| Compound | Symmetry | Functional | Result |
|---|---|---|---|
| La$_{3}$Rh$_{4}$Sn$_{4}$ | No. 71 | r²SCAN | interband contribution to ε$_{2}$ at 3 eV 15; interband contribution to ε$_{2}$ at 5 eV 8.7 |
| Ag$_{5}$IO$_{6}$ | No. 167 | r²SCAN | ratio of bulk to shear moduli (K/G) 6.27; longitudinal sound velocity v$_{L}$ 3.99 km s⁻¹; transverse speed of sound 1.45 km s⁻¹; mean acoustic wave velocity 1.64 km s⁻¹; T$_{D}$ 205 K; minimum lattice thermal conductivity 0.67 W/mK |